Compound; Symmetry; Case; Functional; Remark; Result
NiCuS4; C2/c; -; rVV10; -; calculated energy gap 0.0 eV
W2CrPdN; P4/mmm; -; DFT-r2SCAN; -; "a 4.074 Å; lattice constant c 3.883 Å; volumetric mass density 13.92 g/cc; average nearest-neighbour interatomic distance 2.154 Å; mean bond length at the W site for 2-fold coordination 2.037 Å"
Cs2SnCl4Br2; I4/mmm; neutral Cl interstitial, 36-atom cell; DFT-PBEsol; -; "M_tot per cell 1 μB; largest atomic spin magnetic moment 0.466 μB"
Sc6Zr2Ag(10-10) surface; P-62m; 21.8 Å film; DFT-r2SCAN; -; "average nearest-neighbour interatomic distance 2.979 Å; slab thickness between the outermost nuclei 20.26 Å; shortest interatomic distance 2.746 Å"
Ag3Ni3TeO8; C2/m; neutral O vacancy defect (next to 2 Ni and 1 Te), 30-atom cell, from the pure elements; DFT-HSE06; doubtful: it includes the strain energy of another functional's geometry; defect formation energy 2.0 eV
MnSn(10-10) surface; P6/mmm; 7.7 Å film; DFT-HSE06; doubtful: it includes the strain energy of another functional's geometry; E_surf 0.6 J m⁻²
Co2PtSi2; P4/mbm; -; DFT-HSE06; -; calculated energy gap 0.0 eV
CoPd5HfGe4; Amm2; -; DFT-PBEsol; -; density of electronic states g(E) within roughly 0.4 eV on either side of the Fermi level 0.453 states/eV per atom
AuAg; Imma; (001) surface, 14.2 Å film; DFT-PBEsol; -; density of electronic states g(E) within roughly 0.2 eV on either side of the Fermi level 0.280 states/eV per atom
manganese disulfide; P6_3mc; two-dimensional crystal, 4 layers; rev-vdW-DF2; -; energy of cleavage 0.4 J m⁻²
alpha-bismuth ferrite; -; K replacing Bi, 1 in 8; DFT-HSE06; -; "calculated largest energy gap near the Fermi level 1.494 eV; calculated energy gap between occupied and unoccupied states 1.494 eV; M_tot per cell 2 μB; largest atomic spin magnetic moment 4.120 μB"
Chevrel phase CeMo6Se8; -; neutral Mo antisite on the Se site (3-fold site), 30-atom cell, from the pure elements; DFT-PBEsol; doubtful; defect formation energy 5.2 eV
CsGaC2O6; P-1; -; DFT-r2SCAN; -; volume 14 A^3/atom
Ti4TaCo3; P4/mmm; -; DFT-PBEsol; -; volume 14 A^3/atom
K2BeGeCl6; R3; -; optB86b-vdW; -; hole effective mass m_h* harmonically averaged over directions 4.465 m_e
calcium orthovanadate; C2/m; Hf replacing vanadium, 1 in 8; PBEsol+U; -; "M_tot per cell 1 μB; largest atomic spin magnetic moment 0.652 μB"
Ca3PbCu4As4F4; I4mm; -; DFT (LDA); doubtful: it includes the strain energy of another functional's geometry; formation energy per atom -1.6 eV/atom
Sr2Pt3Sn; R-3m; neutral interstitial Pt, 24-atom cell; DFT-HSE06; -; density of electronic states g(E) within roughly 0.4 eV on either side of the Fermi level 0.341 states/eV per atom
Sc4S3; Cmmm; Se replacing S (site 1 of 2), 1 in 12; DFT-r2SCAN; -; substitution energy 0.8 eV
La5SiTe4; I4/m; (100) surface, 10.0 Å film; DFT-PBEsol; doubtful; density of electronic states g(E) within roughly 0.2 eV on either side of the Fermi level 0.530 states/eV per atom
BaPt4Al6; P-6m2; neutral Al vacancy defect (11-fold site), 33-atom cell, from the pure elements; MS1; doubtful: it includes the strain energy of another functional's geometry; defect formation energy 2.8 eV
TaWMo4Al2; R-3m; -; DFT-HSE06; doubtful: it includes the strain energy of another functional's geometry; formation energy per atom 0.0 eV/atom
Sr2NiCu; P6_3/mmc; -; PET-OMat-S (machine-learned potential); -; formation energy per atom -0.1 eV/atom
Rb2VCl5Br; I4mm; -; PBEsol+DMFT; -; "max. long-lived d moment (PM state) 1.079 μB; max. d-shell μ_inst 1.677 μB"
CsLiHgF6; P312; -; optB88-vdW; doubtful: the cells may differ in a second way, such as a distortion that only some of them made, so their differences needn't come from the stated change; density of electronic states g(E) within roughly 0.4 eV on either side of the Fermi level 0.602 states/eV per atom
ScFe5Ga7; Imm2; neutral Fe antisite on the Ga site (next to 5 Fe, 5 Ga and 2 Sc), 26-atom cell, from the pure elements; DFT-HSE06; doubtful: it includes the strain energy of another functional's geometry; defect formation energy 0.2 eV
La2AuAl6Ge4; R-3m; neutral Al antisite on the Ge site (site 1 of 2), 52-atom cell; DFT-PBEsol; -; density of electronic states g(E) within roughly 0.4 eV on either side of the Fermi level 0.299 states/eV per atom
Ba2CoN2(010) surface; C2/m; 5.6 Å film; vdW-DF-cx; doubtful; WF 0.4 eV
CZTS; I-42m; Y replacing Sn, 1 in 4; DFT-HSE06; -; "calculated largest energy gap near the Fermi level 1.225 eV; calculated energy gap between occupied and unoccupied states 0.000 eV"
AuAg4In; -; thin (100)-oriented layer, about 13 Å thick (on the ordered crystal's own axes), with Cu for the outermost Ag; DFT-r2SCAN; -; density of electronic states g(E) within roughly 0.2 eV on either side of the Fermi level 0.291 states/eV per atom
B2 PdCu; Pm-3m; Au substituting for Pd, 1 in 16; DFT-PBEsol; -; substitution energy -0.2 eV
EuRh2Ge2(100) surface; I4/mmm; 6.2 Å film; DFT-PBEsol; -; "density of electronic states g(E) within roughly 0.2 eV on either side of the Fermi level 1.298 states/eV per atom; spin polarisation of the electronic states near the Fermi level 61.34 %; largest atomic spin magnetic moment 6.836 μB"